Formula  System  Method  Remark  Result
the reaction Zn(C2H5)2F* + RuOF3* → RuO(C2H5)F3* + Zn(C2H5)F* on Ru(0001)  -  harmonic transition-state theory on optB88-vdW//rev-vdW-DF2  the same calculation in rev-vdW-DF2 missed its lab check on barriers; further bonds break past the saddle  log10 of the forward reaction rate per site in s⁻¹ at unit coverages and 200 °C 6.0; log10 of the forward reaction rate per site in s⁻¹ at unit coverages and 300 °C 7.1; log10 of the forward reaction rate per site in s⁻¹ at unit coverages and 400 °C 8.0; log10 of the reverse rate coefficient in s⁻¹ per surface site at 300 °C, for unit coverages of the reacting species 3.3
the reaction NO* → N* + O* on Al-terminated θ-CuAl2(001)  -  harmonic transition-state theory on r2SCAN+rVV10//rev-vdW-DF2  the same calculation in rev-vdW-DF2 missed its lab check on barriers; the saddle has no imaginary mode on a rigid slab; the surface itself rearranges  base-10 logarithm of the forward reaction rate constant in s⁻¹ at 200 °C 10.8; base-10 logarithm of the forward reaction rate constant in s⁻¹ at 300 °C 11.2; base-10 logarithm of the forward reaction rate constant in s⁻¹ at 400 °C 11.5; log10 of the reverse rate coefficient in s⁻¹ per surface site at 300 °C, for unit coverages of the reacting species -22.4
decomposition of adsorbed SiCl2I to adsorbed SiClI and adsorbed Cl on silicon-terminated HfSi(210) (indexed with b < c < a)  -  harmonic transition-state theory on optB88-vdW//rev-vdW-DF2  the same calculation in rev-vdW-DF2 missed its lab check on barriers  base-10 logarithm of the forward reaction rate constant in s⁻¹ at 200 °C 11.9; base-10 logarithm of the forward reaction rate constant in s⁻¹ at 300 °C 12.0; base-10 logarithm of the forward reaction rate constant in s⁻¹ at 400 °C 12.2; log10 of the reverse rate coefficient in s⁻¹ per surface site at 300 °C, for unit coverages of the reacting species 8.2
N loss from TaNBr* to give TaBr* and N* on N-terminated ε-TaN(10-11)  -  harmonic transition-state theory on RPBE//rev-vdW-DF2  the saddle has no imaginary mode on a rigid slab  base-10 logarithm of the forward reaction rate constant in s⁻¹ at 200 °C -1.4; base-10 logarithm of the forward reaction rate constant in s⁻¹ at 300 °C 1.1; base-10 logarithm of the forward reaction rate constant in s⁻¹ at 400 °C 2.9; log10 of the reverse rate coefficient in s⁻¹ per surface site at 300 °C, for unit coverages of the reacting species 8.3
the reaction acac* → CH3C(O)CHC(CH2)O* + H* on Sc/Si-terminated ScSi(010) (axes c < a < b)  acac: acetylacetonate  harmonic transition-state theory on optB88-vdW//rev-vdW-DF2  the same calculation in rev-vdW-DF2 missed its lab check on barriers; the program warned about an electronic state  base-10 logarithm of the forward reaction rate constant in s⁻¹ at 200 °C 7.6; base-10 logarithm of the forward reaction rate constant in s⁻¹ at 300 °C 8.5; base-10 logarithm of the forward reaction rate constant in s⁻¹ at 400 °C 9.1; log10 of the reverse rate coefficient in s⁻¹ per surface site at 300 °C, for unit coverages of the reacting species 2.5
the reaction MoF4* → MoF3* + F* on Mo(321)  -  harmonic transition-state theory on rev-vdW-DF2  this method missed its lab check on barriers  base-10 logarithm of the forward reaction rate constant in s⁻¹ at 200 °C 11.6; base-10 logarithm of the forward reaction rate constant in s⁻¹ at 300 °C 11.9; base-10 logarithm of the forward reaction rate constant in s⁻¹ at 400 °C 12.1; log10 of the reverse rate coefficient in s⁻¹ per surface site at 300 °C, for unit coverages of the reacting species 5.5
the reaction Al(N(CH3)2)(CH3)2* → Al(N(CH3)2)(CH3)* + CH3* on Al-terminated Al3Ta(110)  -  harmonic transition-state theory on optB88-vdW//rev-vdW-DF2  the same calculation in rev-vdW-DF2 missed its lab check on barriers; an earlier saddle may be higher; no saddle was found on the path  base-10 logarithm of the forward reaction rate constant in s⁻¹ at 200 °C 13.0; base-10 logarithm of the forward reaction rate constant in s⁻¹ at 300 °C 13.1; base-10 logarithm of the forward reaction rate constant in s⁻¹ at 400 °C 13.1; log10 of the reverse rate coefficient in s⁻¹ per surface site at 300 °C, for unit coverages of the reacting species 12.2; log10 of the reaction probability per gas-surface collision at 300 °C 0.0
OH* → H* + O* on Al/Co-terminated CoAl(110)  -  harmonic transition-state theory on RPBE//rev-vdW-DF2  -  base-10 logarithm of the forward reaction rate constant in s⁻¹ at 200 °C 5.9; base-10 logarithm of the forward reaction rate constant in s⁻¹ at 300 °C 7.2; base-10 logarithm of the forward reaction rate constant in s⁻¹ at 400 °C 8.1; log10 of the reverse rate coefficient in s⁻¹ per surface site at 300 °C, for unit coverages of the reacting species 0.8
*MoO2(NH2)Cl2 → *MoO2Cl2 + *NH2 on β-Mo2N(001) (Mo/N-terminated)  -  harmonic transition-state theory on RPBE//rev-vdW-DF2  -  base-10 logarithm of the forward reaction rate constant in s⁻¹ at 200 °C 7.6; base-10 logarithm of the forward reaction rate constant in s⁻¹ at 300 °C 8.5; base-10 logarithm of the forward reaction rate constant in s⁻¹ at 400 °C 9.2; log10 of the reverse rate coefficient in s⁻¹ per surface site at 300 °C, for unit coverages of the reacting species 4.6
the reaction CH2NH2* → CHNH2* + H* on Si-terminated NbSi2(10-12)  -  harmonic transition-state theory on RPBE//rev-vdW-DF2  the surface itself rearranges  base-10 logarithm of the forward reaction rate constant in s⁻¹ at 200 °C 1.3; base-10 logarithm of the forward reaction rate constant in s⁻¹ at 300 °C 3.3; base-10 logarithm of the forward reaction rate constant in s⁻¹ at 400 °C 4.8; log10 of the reverse rate coefficient in s⁻¹ per surface site at 300 °C, for unit coverages of the reacting species 5.7
reaction Ti(N(CH3)2)2CpN* → Ti(N(CH3)2)CpN* + N(CH3)2* on N/Ti-terminated TiN(100)  -  harmonic transition-state theory on r2SCAN+rVV10//rev-vdW-DF2  the same calculation in rev-vdW-DF2 missed its lab check on barriers; the saddle has no imaginary mode on a rigid slab; the barrier may be too low, as DFT didn't follow the whole path  base-10 logarithm of the forward reaction rate constant in s⁻¹ at 200 °C 7.0; base-10 logarithm of the forward reaction rate constant in s⁻¹ at 300 °C 8.0; base-10 logarithm of the forward reaction rate constant in s⁻¹ at 400 °C 8.7; log10 of the reverse rate coefficient in s⁻¹ per surface site at 300 °C, for unit coverages of the reacting species 2.0
reaction SiCl2OCH(CH2N(CH3)2)(CH3)* → SiClOCH(CH2N(CH3)2)(CH3)* + Cl* on Ni/Si-terminated NiSi(010) (axes b < a < c)  -  harmonic transition-state theory on optB88-vdW//rev-vdW-DF2  the same calculation in rev-vdW-DF2 missed its lab check on barriers; the surface itself rearranges  base-10 logarithm of the forward reaction rate constant in s⁻¹ at 200 °C 6.7; base-10 logarithm of the forward reaction rate constant in s⁻¹ at 300 °C 7.8; base-10 logarithm of the forward reaction rate constant in s⁻¹ at 400 °C 8.6; log10 of the reverse rate coefficient in s⁻¹ per surface site at 300 °C, for unit coverages of the reacting species 5.4